At the TASK level, the H-decorated C_O defect in the near-interface region of a-Al2O3 on bixbyite In2O3(001) (in bixbyite In2O3, 6.2 Å from interface 1) (remark: one site in one model; a metastable level in HSE06; the passivant doesn't stay bonded at the defect; includes a wider rearrangement of the stack; an unsure charge correction; its depth differs with its charge; the same calculation in HSE06 missed its lab check) shows a thermodynamic charge transition level ε(+5/+4) above the valence-band maximum of bixbyite In2O3 of 2.31 eV.